First-principles data

When arsenic substituting for sulfur (AsS) (site 3 of 4) in PbCd₇S₈ (Amm2) (3.12% As doping) is calculated with r²SCAN, the computed width of the largest electronic gap close to EF is 0.380 eV and the computed highest occupied to lowest unoccupied eigenvalue gap is 0.380 eV.